| crystal | case | method | remark | electronic energy of the transition state relative to the separated reactants (Ge-O forms, Si-O forms, Ge-Si breaks, O-O breaks and 2 H transfers) [kJ/mol] |
|---|---|---|---|---|
| oxidation of the Ge–Si bond in SiGe (modeled by the cluster GeH2(SiH3)-SiH3) by H2O2 combined with HCl in aqueous solution | +3 explicit H2O, [preassociated etchant] = 1 M, one-step oxidation | ωB97M-V/SMD//B3LYP-D4 | this method missed its lab check | 81.9 |